First-principles data

rhombohedral Sb
functional: PW91
remark: doubtful
density of states within about 0.4 eV of the Fermi level: 0.161 states/eV per atom

SnGe [P63mc]
functional: WC
remark: doubtful
density of states within about 0.2 eV of the Fermi level: 0.032 states/eV per atom